{"compound": "ZnCoGeO₄", "space_group": "P4₁22, #91", "method": "r2SCAN+U", "valence-band separation Ev1 − Ev2 within the VBM spin channel [eV]": 0.00}
{"compound": "Ba₂AgUS₅", "space_group": "Cmc2₁, #36", "method": "r2SCAN+rVV10", "valence-band separation Ev1 − Ev2 within the VBM spin channel [eV]": 0.06}
{"compound": "Co₈O₂(TeO₆)(AsO₄)₂", "space_group": "P2₁/c, #14", "method": "r2SCAN+U", "valence-band separation Ev1 − Ev2 within the VBM spin channel [eV]": 0.03}
{"compound": "AuVSe₂", "space_group": "P6₃/mmc, #194", "method": "r²SCAN", "valence-band separation Ev1 − Ev2 within the VBM spin channel [eV]": 0.00}
{"compound": "C₁₂H₈Br₂MnN₄", "space_group": "Pnnm, #58", "method": "r2SCAN+rVV10", "valence-band separation Ev1 − Ev2 within the VBM spin channel [eV]": 0.00}
{"compound": "Rb₂PuF₆", "space_group": "P-3m1, #164", "method": "r²SCAN", "valence-band separation Ev1 − Ev2 within the VBM spin channel [eV]": 0.00, "splitting between the highest spin-up and highest spin-down valence states [eV]": 2.66}
{"compound": "Tl2NpI2Br4", "space_group": "C2/m", "method": "r2SCAN+rVV10", "valence-band separation Ev1 − Ev2 within the VBM spin channel [eV]": 0.04}
{"compound": "CoGeAsO6", "space_group": "C2/c", "method": "r2SCAN+U", "valence-band separation Ev1 − Ev2 within the VBM spin channel [eV]": 0.11}